Q: What does PET-MAD-S 1.6 (machine-learned potential) give for a neutral Se vacancy (site 1 of 6) in Ge8SSe6Te (space group P1) (32-atom cell, from the pure elements)?
A: The formation energy is 1.8 eV.

Q: What does DFT-PBEsol give for the $\mathrm{As_{Co}}^{0}$ defect in tetragonal LaCoAs$_2$ (space group #129) (relative to the pure elements, supercell of 32 atoms)?
A: The formation energy is 1.9 eV.